Computed values

formula  space group  system  functional  remark  ground-state partial charge on silicon from Bader analysis [e]  Δq_Bader(Si) relative to the pristine bulk [e]
beta-Si₃N₄  P6₃/m, hexagonal  Hᵢ defect, charge +1, atom: Si with 4 N at 1.71 to 1.83 Å, 2.2 Å from the defect  r²SCAN  -  3.08  0.00
alpha-quartz SiO2  P3221  vacancy of O next to a vacancy of O, charge 0, atom: Si with 3 O at 1.63 to 1.64 Å and 1 Si at 2.40 Å, 1.4 Å from the defect  r²SCAN  the vacancy's electrons may be shared out unevenly  2.42  -0.81